GaNaK2As2 [#72] | G0W0 with spin-orbit coupling | calculated band gap: 1.99 eV
Ba7MgSn12O32 [Cm] | r2SCANh | calculated band gap: 3.44 eV
NbCoLaCaO6 [#7] | HSE06 | calculated band gap: 3.78 eV
HgTiB2O6 [#148] | HSE06 | calculated band gap: 3.75 eV
CaPtF6 [R-3] | r2SCAN0 | calculated band gap: 6.32 eV
dipotassium tetraborate [#2] | HSE06 | calculated band gap: 6.64 eV
Mn5O8 [C2/m] | r2SCANh | calculated band gap: 2.02 eV
Zn2TiO4 [P4322] | r2SCAN | calculated band gap: 2.79 eV [experiment: Zn2TiO4 (cubic inverse spinel, Fd-3m): optical gap = 3.44 eV (direct Tauc plot, phase assigned within multiphase powder, diffuse reflectance Tauc plot)]
Sc8C2N3 [#12] | r2SCAN | calculated band gap: 0.00 eV
GaNb3C [#63] | r2SCAN | calculated band gap: 0.00 eV
Li2Mo3S4 [P1] | HSE06 | calculated band gap: 2.13 eV
Ta3Al5La2Sr6O24 [#166] | HSE06 | calculated band gap: 5.10 eV
GdO2H2Cl [#11] | r2SCAN | calculated band gap: 4.65 eV
NbCsN2 [#227] | HSE06 | calculated band gap: 2.60 eV
La8Ga7CrO24 [P-1] | HSE06 | calculated band gap: 5.03 eV
Co2CaAs2 [#139] | r2SCAN | calculated band gap: 0.00 eV
trigonal HfMo2O8 [P-3m1] | HSE06 | calculated band gap: 4.88 eV
Sn15HfSr16O48 [#87] | HSE06 | calculated band gap: 3.77 eV
TlFe(BO3)2 [R-3] | r2SCAN+U | calculated band gap: 2.28 eV
Al5CuW2 [#123] | PBEsol | calculated band gap: 0.00 eV
Pb3B2O6 [#148] | HSE06 | calculated band gap: 2.87 eV
BaZn2Sb2 [Pnma] | r2SCAN | calculated band gap: 0.09 eV
Ge2SiO6 [#15] | HSE06 | calculated band gap: 5.84 eV
Cu2PbSiS4 [#154] | an optimally tuned hybrid with spin-orbit coupling | calculated band gap: 1.65 eV [experiment: Cu2PbSiS4 (α, trigonal): band gap = 1.69 eV]